DFT results

Crystal & Symmetry & Theory & Result \\
\hline
cubic CuCo4InSe8 & No. 216 & r2SCAN & ΔE(VB1–VB2) 0.00 eV \\
monoclinic K2Pb2TeSe2 & No. 12 & r2SCAN+rVV10 & K 3p PDOS per atom integrated over occupied states 6.0; centre of gravity of the occupied K 3p states with respect to the top of the valence band -14.13 eV; Pb 6s PDOS per atom integrated over occupied states 1.9; centre of gravity of the occupied Pb 6s states with respect to the top of the valence band -7.68 eV; Pb 6p PDOS per atom integrated over occupied states 1.7; Te 5s PDOS per atom integrated over occupied states 1.8 \\
NaInTe & Cmcm & r2SCAN+rVV10 & effective mass of holes in the c direction 0.035 mₑ; effective hole mass parallel to b 0.71 mₑ; hole effective mass along [100] 2.9 mₑ \\
tetragonal ScCoNiP2 & No. 119 & r2SCAN & zz component of the Sc electric-field-gradient tensor in its principal axis system -0.66 ×10²¹ V/m²; ηQ(Sc) 0.00; magnitude of the Sc quadrupole coupling constant 3.53 MHz; max. NQR freq. (Sc) 0.756 MHz; zz component of the Co electric-field-gradient tensor in its principal axis system -4.33 ×10²¹ V/m²; ηQ(Co) 0.00 \\
orthorhombic Rb2PdBi2 & No. 63 & r2SCAN & band gap Eg neglecting spin-orbit coupling (r2SCAN) 0.64 eV \\
orthorhombic PTeO5 & No. 62 & r2SCAN & unscreened Drude plasma energy 2.51 eV; lowest of the three principal unscreened plasma energies 0.30 eV; lowest bulk plasmon energy 2.24 eV; above-plasmon transparency window width 1.94 eV; opaque-surface solar absorptance α_sol 70 %; T_lum (film thickness 10 nm) 96 % \\
Ni4PdPt4 & I4/mmm & r2SCAN & reflectivity for light of wavelength 450 nm 65 %; reflectivity for light of wavelength 550 nm 71 %; reflectivity for light of wavelength 633 nm 73 %; reflectivity for light of wavelength 650 nm 73 % \\
monoclinic RbVBP2O8(OH) & No. 14 & r2SCAN+U & valence band edge splitting ΔEv between spin channels 1.90 eV; opposite-spin CBM relative to the overall CBM 1.29 eV \\
tetragonal Mg2Cu2In & No. 127 & r2SCAN & ε″ (interband, 0.5 eV) 109; ε″ (interband, 0.75 eV) 69; ε″ (interband, 1 eV) 52; ε″ (interband, 1.25 eV) 62; ε″ (interband, 1.5 eV) 42; ε″ (interband, 2 eV) 16 \\
Eu4Bi2O & I4/mmm & r2SCAN+rVV10 & volume dependence of the magnetic moment, ∂ln m/∂ln V 0.00; bulk modulus (K) 47.6 GPa \\
monoclinic K2Ag4Se3 & No. 12 & r2SCAN & K 3p PDOS per atom integrated over occupied states 6.0; centre of gravity of the occupied K 3p states with respect to the top of the valence band -14.20 eV; Ag 4d PDOS per atom integrated over occupied states 9.8; centre of gravity of the occupied Ag 4d states with respect to the top of the valence band -4.18 eV; Se 4p PDOS per atom integrated over occupied states 5.0; centre of gravity of the occupied Se 4p states with respect to the top of the valence band -2.58 eV \\
NiCoPd2Te6 & R3 & r2SCAN & Te 5s PDOS per atom integrated over occupied states 1.9; mean energy of the filled tellurium 5s states measured from the Fermi level -11.79 eV; Te 5p PDOS per atom integrated over occupied states 4.2; mean energy of the filled tellurium 5p states measured from the Fermi level -3.51 eV \\